- Zn2Fe2OTe3 (space group P2221), neutral O vacancy, periodic cell with 32 atoms: HSE06 hybrid DFT M_tot per cell 0.003 Bohr magnetons, largest atomic spin magnetic moment 3.316 Bohr magnetons
- Mg2SiO4 (space group Fd-3m), Ir substituting for Mg, 1 in 8: r2SCAN meta-GGA M_tot per cell 1 Bohr magnetons, largest atomic spin magnetic moment 0.677 Bohr magnetons
- Al4PAsSb2 (space group R3m), Ge substituting for Al (next to 1 As and 3 P), 1 in 16: HSE06 hybrid DFT (remark: doubtful) M_tot per cell 0.483 Bohr magnetons, largest atomic spin magnetic moment 0.082 Bohr magnetons
- orthorhombic SiSe2 (space group Ibam), Mn substituting for Si, 1 in 12: r²SCAN+D3(BJ) M_tot per cell 3 Bohr magnetons, largest atomic spin magnetic moment 3.282 Bohr magnetons
- zinc oxide (space group P3m1), Ag-on-Zn substitution (site 6 of 6), 16.7% Ag substitution: TASK M_tot per cell 0.985 Bohr magnetons, largest atomic spin magnetic moment 0.556 Bohr magnetons
- Cr2CaO6 (space group C2/m), Y-on-Ca substitution, site fraction 1/4: PBEsol+SOC M_tot per cell 8.999 Bohr magnetons, largest atomic spin magnetic moment 1.227 Bohr magnetons, maximum absolute m_orb over all atomic sites 0.020 Bohr magnetons
- CoY6I10 (space group P-1), neutral Y antisite on the I site (site 3 of 5), periodic cell with 34 atoms: r2SCAN meta-GGA (remark: doubtful) M_tot per cell 0.000 Bohr magnetons, largest atomic spin magnetic moment 0.355 Bohr magnetons
- TaFeMg2O6 (space group R3), Mn-on-Fe substitution, site fraction 1/4: r²SCAN+rVV10 (remark: not the ground state) M_tot per cell 19 Bohr magnetons, largest atomic spin magnetic moment 3.994 Bohr magnetons
- δ-GaSe (space group P63mc), Pb substituting for Ga (site 2 of 4), 1 in 24: r²SCAN+rVV10 (remark: doubtful) M_tot per cell 0.250 Bohr magnetons, largest atomic spin magnetic moment 0.036 Bohr magnetons
- Mn3VTe8, Ga-on-Mn substitution in a sheet, site fraction 1/9: r2SCAN meta-GGA (remark: doubtful) M_tot per cell 27.83 Bohr magnetons
- GaIn7P7As (space group Pm), neutral In vacancy (site 5 of 7), periodic cell with 32 atoms: DFT-LDA (remark: doubtful) M_tot per cell 0.996 Bohr magnetons
- calcium selenate (space group I41/a), neutral Ca vacancy, periodic cell with 24 atoms: MS2 M_tot per cell 2 Bohr magnetons, largest atomic spin magnetic moment 0.332 Bohr magnetons
- Zn3PBrI2 (space group Pm), neutral I vacancy (3-fold site), periodic cell with 28 atoms: DFT-LDA M_tot per cell 0.996 Bohr magnetons, largest atomic spin magnetic moment 0.116 Bohr magnetons
- MgCdZn2O4 (space group Cmmm), N substituting for O (next to 2 Cd, 2 Mg and 2 Zn), 1 in 16: r²SCAN+D4 M_tot per cell 1 Bohr magnetons, largest atomic spin magnetic moment 0.590 Bohr magnetons
- TaV2MoO6 (space group P1), N substituting for O (site 2 of 2), 1 in 18: r²SCAN+D3(BJ)-ATM (remark: doubtful) M_tot per cell 8 Bohr magnetons, largest atomic spin magnetic moment 2.096 Bohr magnetons
- In8PAs3Sb4 (space group Pm), neutral Sb vacancy (site 4 of 4), 32-atom cell: r2SCAN meta-GGA (remark: doubtful) M_tot per cell 0.407 Bohr magnetons, largest atomic spin magnetic moment 0.047 Bohr magnetons
- CoTeBr (space group Cm), I-on-Te substitution, site fraction 1/12: BEEF-vdW M_tot per cell 1 Bohr magnetons, largest atomic spin magnetic moment 0.809 Bohr magnetons
- In4P3Sb (space group P1), neutral P vacancy (site 1 of 3), periodic cell with 32 atoms: mBEEF (remark: doubtful: the moment doesn't fit the electron count, so bands are partly filled on this k-mesh) M_tot per cell 0.667 Bohr magnetons, largest atomic spin magnetic moment 0.080 Bohr magnetons
- FeMgF4 (space group C2/c), Cl-on-F substitution (next to 1 Fe and 2 Mg), site fraction 1/16: AM05 M_tot per cell 16 Bohr magnetons, largest atomic spin magnetic moment 3.350 Bohr magnetons
- Zn5MgO6 (space group P-4m2), Ni-on-Zn substitution (site 1 of 3), site fraction 1/20: r2SCAN meta-GGA M_tot per cell 2 Bohr magnetons, largest atomic spin magnetic moment 1.644 Bohr magnetons
- Cu2Rb2STe (space group Amm2), Sb-on-S substitution, site fraction 1/6: r2SCAN meta-GGA M_tot per cell 1 Bohr magnetons, largest atomic spin magnetic moment 0.226 Bohr magnetons
- PbB2ZrO6 (space group R-3), neutral B vacancy, periodic cell with 30 atoms: DFT (PBEsol) M_tot per cell 0.913 Bohr magnetons, largest atomic spin magnetic moment 0.162 Bohr magnetons
- barium orthovanadate (space group R-3m), Lu-on-vanadium substitution, site fraction 1/4: EV93 (remark: doubtful: the moment doesn't fit the electron count, so bands are partly filled on this k-mesh) M_tot per cell 0.897 Bohr magnetons, largest atomic spin magnetic moment 0.563 Bohr magnetons
- GaInScN3 (space group P3m1), neutral Sc vacancy (site 1 of 2), periodic cell with 36 atoms: DFT (PBEsol) (remark: doubtful: the moment doesn't fit the electron count, so bands are partly filled on this k-mesh) M_tot per cell 2.84 Bohr magnetons, largest atomic spin magnetic moment 0.609 Bohr magnetons
- AlGaMg3N4 (space group Cc), Co-on-Al substitution, site fraction 1/4: r2SCAN meta-GGA M_tot per cell 4 Bohr magnetons, largest atomic spin magnetic moment 2.594 Bohr magnetons
- Rb2RhCo2S4 (space group Fmmm), Pd substituting for Co, 1 in 8: vdW-DF-cx M_tot per cell 11 Bohr magnetons, largest atomic spin magnetic moment 1.076 Bohr magnetons
- VMgO3 (space group Cmcm), Al-on-vanadium substitution, site fraction 1/8: PBEsol+U M_tot per cell 5.999 Bohr magnetons, largest atomic spin magnetic moment 1.035 Bohr magnetons
- Al2Ga2NP3 (space group P3m1), neutral N antisite on the Al site (next to 4 P), periodic cell with 32 atoms: DFT (PBEsol) (remark: doubtful) M_tot per cell 0.222 Bohr magnetons, largest atomic spin magnetic moment 0.023 Bohr magnetons
- Ti2HfBa3O9 (space group P-3m1), neutral Ba vacancy (site 2 of 2), periodic cell with 30 atoms: DFT-LDA (remark: doubtful: the moment doesn't fit the electron count, so bands are partly filled on this k-mesh) M_tot per cell 0.845 Bohr magnetons, largest atomic spin magnetic moment 0.103 Bohr magnetons
- hexagonal perovskite Nb4Ba5O15, Ga-on-Nb substitution (3-fold site), site fraction 1/4: r2SCAN meta-GGA M_tot per cell 2 Bohr magnetons, largest atomic spin magnetic moment 0.616 Bohr magnetons
- YSc3In2N6 (space group C2), neutral Sc vacancy (site 3 of 3), 36-atom cell: DFT (PBEsol) (remark: doubtful) M_tot per cell 0.260 Bohr magnetons, largest atomic spin magnetic moment 0.027 Bohr magnetons
- GeBi4S7 (space group Cm), neutral Bi vacancy (site 4 of 4), 36-atom cell: rVV10 M_tot per cell 1 Bohr magnetons, largest atomic spin magnetic moment 0.176 Bohr magnetons